First-principles data

At the r2SCAN+rVV10 level, barium hafnium sulfide (Ba2HfS4) (space group I4/mmm) shows an E_f of -2.26 eV per atom. At the DFT-r2SCAN level, intermetallic Ta2WRe (space group Fm-3m) shows an E_f of -0.32 eV per atom. Measurements on BaSi (Cmcm) find a density of 4.433 g/cm³ (X-ray). According to optB86b-vdW, barium silicide (BaSi) (space group Cmcm) has a crystal density of 4.49 g/cc, an energy above the lowest-energy combination of other phases of -26 meV/atom and a density of states at the Fermi energy of 0.31 per eV per atom. At the Boltzmann equation in r2SCAN+U level, MgVO3 (space group Cmcm) (remark: without scattering by spins) shows a lattice thermal conductivity anisotropy κ_max/κ_min at 300 K (r2SCAN+U, BTE) of 1.36, a smallest principal value of the lattice thermal conductivity tensor at 300 K from the Boltzmann transport equation with r²SCAN+U of 10.63 W/mK and a κl,avg at T = 300 K from r²SCAN+U of 13.0 W/mK. According to r2SCAN+rVV10, erbium bismuth chloride (ErBiCl6) (space group Amm2) has a mean atomic volume of 24.0 Å³ per atom. According to DFT-HSE06, CdZn4Se4S (space group I-4) has a calculated minimum direct band gap of 2.26 eV, a crystal density of 5.10 g/cc and an energy above the lowest-energy combination of other phases of 14 meV/atom. At the DFT-r2SCAN level, the (110) surface of Nb3Sb (space group Pm-3n) shows a surface energy γ of 2.07 J m⁻². At the Boltzmann equation in r2SCAN+U level, ferropseudobrookite (FeO5Ti2) shows a relative contribution of phonon coherences to the lattice thermal conductivity at 300 K (BTE, r2SCAN+U) of 8.48 % and a mean relative phonon linewidth at 300 K (r2SCAN+U) of 3.1 %. At the DFT-r2SCAN level, HfPd2 (space group I4/mmm) shows an E_f of -0.83 eV per atom. According to DFT-HSE06, cobalt platinum oxide (CoPt3O6) (space group Cmmm) has a calculated band gap Eg of 1.28 eV. At the DFT-r2SCAN level, the (210) surface of CsW2O6 (space group Fd-3m) shows a surface energy γ of 0.63 J m⁻². According to Ziman's formula (on r2SCAN's electron-phonon coupling, with PBEsol's spin-orbit correction), hafnium zirconium carbide (HfZr2C2) (space group C2/c) has a temperature coefficient of the phonon-limited resistivity at 300 K of 0.442 % per K. According to DFT-r2SCAN, U2IrC2 (space group I4/mmm) has a net magnetization of 0.53 Bohr magnetons per atom. At the DFT-r2SCAN level, magnesium mercury zinc sulfide (Mg2HgZnS4) (space group I-42m) shows a shear modulus of elasticity of 22 GPa and a Young's modulus E of 59 GPa. At the HSE06 with spin-orbit coupling, spins along c level, zinc-blende AlP (space group F-43m) shows a signed inversion gap at the HSE06 level (positive if normal, negative if inverted) of 4.10 eV and a HSE06+SOC band gap of 2.27 eV. According to DFT-HSE06, H-BLaO3 (space group P21/m) has a calculated band gap Eg of 6.26 eV. According to DFT-r2SCAN, neodymium cobalt silicide (NdCoSi) (space group P4/nmm) has a compression modulus of 68 GPa. According to DFT-r2SCAN, cerium nickel zinc silicide (Ce2Ni3ZnSi4) (space group P-4m2) has a mean atomic volume of 15.9 Å³ per atom. According to DFT-r2SCAN, AlTi3N4 (space group Pm-3m) has a 300 K resistivity of 8-nm-wide square nanowires from r2SCAN, corrected for spin-orbit interaction where applicable of 28.3 μΩ-cm, an electron transport relaxation time τtr at 300 K (Drude model, r2SCAN, incl. any SOC correction) of 5.1 fs, a phonon contribution to the resistivity at 77 K from Ziman's formula with the r2SCAN functional and any spin-orbit coupling (SOC) correction of 1.99 μΩ-cm, a plasma frequency (r2SCAN, with any SOC correction) of 6.72 eV, a temperature coefficient of the phonon-limited resistivity at 300 K of 0.417 % per K and a ratio of worst-direction to best-direction resistivity in r2SCAN, after any SOC correction of 1.00. At the DFT-PBEsol level, yttrium nickel zinc germanide (Y3NiZn3Ge2) (space group P-62m) shows an ωln of 15.9 meV and a λ × mean-squared phonon energy of 96 meV². According to DFT-PBEsol, scandium magnesium oxide (Sc3MgO) (space group Pm-3m) has a square-wire resistivity ρ (w = 8 nm, T = 300 K) of 49.4 μΩ-cm. According to r2SCAN with the gap of HSE06, with independent particles, barium iron oxide (Ba2FeO4) (space group P21/c) has an imaginary part of the film's refractive index at 365 nm of 0.13 and a thin-film refractive index (n) at λ = 365 nm of 2.27. According to DFT-r2SCAN, calcium zinc oxide (CaZn7O8) (space group P3m1) has an aa component of the lattice thermal conductivity tensor at 300 K (BTE with r2SCAN force constants) of 12.16 W/mK, a κ_lat,b (300 K, BTE, r2SCAN) of 12.16 W/mK, a phonon thermal conductivity along the c axis at 300 K from r2SCAN Boltzmann transport calculations of 13.64 W/mK, a phonon mean free path at which the normalized cumulative κL reaches 0.5 (BTE with r2SCAN, T = 300 K) of 36.9 nm, an isotopically pure average lattice thermal conductivity at 300 K (r2SCAN, BTE) of 13.30 W/mK and a 4-phonon to total scattering rate ratio for heat-carrying modes (phonon BTE, r2SCAN, 300 K) of 10.6 %. At the DFT-r2SCAN level, holmium rhodium germanide (HoRh2Ge2) (space group I4/mmm) shows a coherence length ξ of the defect-free superconductor calculated with the r2SCAN functional of 1035 nm, a clean-limit London penetration depth (r2SCAN) of 56 nm, a λ × mean-squared phonon energy of 164 meV² and an Allen-Dynes logarithmic average frequency ωln calculated with the r2SCAN functional of 15.6 meV. At the r2SCAN+U level, lanthanum magnesium molybdenum oxide (La4MgMo2O12) (space group P-1) shows a net magnetization of 0.00 Bohr magnetons per atom. At the r2SCAN with independent particles and G0W0's gap, at long wavelengths level, CaTi2SnO6 (space group Pmn21) (gap: G0W0, wavelength: 633, thickness: 500) shows an independent-particle refractive index in the long-wavelength limit of 2.33 and a static birefringence Δn (IPA) of 0.130. At the DFT-r2SCAN level, a (20-25)-oriented surface of intermetallic Ca2Pd3Al (space group R-3m) shows an E_vac − EF of 3.16 eV. At the DFT-r2SCAN level, Ag2GeHgSe4 (space group I-42m) (carriers: holes, per-atom: 0.05) shows a superconducting Tc at 0.05 holes/atom (r2SCAN) of 0.2 K, a superconducting Tc from an anisotropic r2SCAN calculation at a hole concentration of 0.05 per atom of 0.2 K, a r2SCAN λep at a hole doping of 0.05 h⁺/atom of 0.388 and a logarithmic average phonon frequency ω_log at 0.05 holes per atom in r2SCAN of 6.0 meV. According to the bands' velocities (r2SCAN, with PBEsol's spin-orbit correction), Sb3Sc4Se (space group Cmmm) has a plasma frequency (r2SCAN, with any SOC correction) of 3.46 eV. According to r2SCAN+U+rVV10, calcium titanium oxide (Ca4Ti3O10) (space group Pbca) has a shear modulus of elasticity of 91 GPa and a Young's modulus E of 232 GPa. At the r2SCAN+U level, ClCsMn2O7V2 (space group Pma2) shows a maximum on-site magnetic moment of 4.14 μB, a saturation magnetisation μ_0M_s of 0.00 T and an energy advantage of parallel spin alignment over the best alternative arrangement of -15 meV per magnetic atom. At the DFT-HSE06 level, La3AgSnS7 (space group P63) shows a calculated band gap Eg of 2.95 eV.